* surface reaction between MoO2Cl2* and AlH3* giving AlH3Cl* and MoO2Cl* on molybdenum (110): harmonic transition-state theory on r2SCAN+rVV10//rev-vdW-DF2 (remark: the same calculation in rev-vdW-DF2 missed its lab check on barriers; only an estimate, as no saddle converged) log10 of the forward rate constant in s⁻¹ (200 °C, per site at unit coverages) -5.7, log10 of the forward rate constant in s⁻¹ (300 °C, per site at unit coverages) -2.5, log10 of the forward rate constant in s⁻¹ (400 °C, per site at unit coverages) -0.4
* the reaction CF* → C* + F* on Ru(0001): harmonic transition-state theory on RPBE//rev-vdW-DF2 log10 of the forward rate constant in s⁻¹ (200 °C) 2.1, log10 of the forward rate constant in s⁻¹ (300 °C) 4.0, log10 of the forward rate constant in s⁻¹ (400 °C) 5.4, log10 of the backward rate constant in s⁻¹ (300 °C, per site at unit coverages) 2.1